Task: estimate the vdW-DF-cx result for the (100) surface of CoCu (C2/m) (10.1 Å film).
Answer: density of states within about 0.2 eV of the Fermi energy 0.959 states/eV per atom, DOS spin polarization near E_F -63.79 % and largest local spin magnetic moment μ_spin 1.651 μB

Task: estimate the r²SCAN result for Ti2SiGe (C2/m).
Answer: density of states within about 0.2 eV of the Fermi energy 0.486 states/eV per atom and Fermi velocity averaged over the Fermi surface 3.687 10⁵ m/s

Q: What does LDA give for fluorite-type CoSi2 (111) (15.3 Å thick film)?
A: The density of states within about 0.2 eV of the Fermi energy is 0.461 states/eV per atom.

Task: estimate the r²SCAN result for a two-dimensional structure of MoNbS4 (Cm) (2L).
Answer: density of states within about 0.2 eV of the Fermi energy 0.445 states/eV per atom

Task: estimate the r²SCAN result for Fe2Mn (10-10) (P-3m1) (6.8 Å thick film).
Answer: density of states within about 0.2 eV of the Fermi energy 0.828 states/eV per atom, DOS spin polarization near E_F -9.58 % and largest local spin magnetic moment μ_spin 3.608 μB

Q: What does PBE give for Al2B2N3P (Cm)?
A: The density of states within about 0.2 eV of the Fermi energy is 0.226 states/eV per atom.

Task: estimate the PBE result for HfTa (11-20) (R-3m) (9.1 Å thick film).
Answer: density of states within about 0.2 eV of the Fermi energy 1.273 states/eV per atom

Q: What does PBEsol give for a (001) film of Ta (about 13 Å thick, with Ag for the outermost Ta)?
A: The density of states within about 0.2 eV of the Fermi energy is 0.916 states/eV per atom.

Q: What does PBEsol give for CN2Ti2Zr (110) (I4/mmm) (8.8 Å thick film)?
A: The density of states within about 0.2 eV of the Fermi energy is 0.294 states/eV per atom.

Q: What does PBEsol give for CHfNTi (11-20) (R3m) (6.3 Å thick film) (remark: doubtful)?
A: The density of states within about 0.2 eV of the Fermi energy is 0.421 states/eV per atom.

Q: What does LDA give for Bi-I (remark: doubtful)?
A: The density of states within about 0.2 eV of the Fermi energy is 0.074 states/eV per atom.

Q: What does PBEsol give for Co2Cr (I4/mmm)?
A: The density of states within about 0.2 eV of the Fermi energy is 1.473 states/eV per atom and the Fermi velocity averaged over the Fermi surface is 2.644 10⁵ m/s.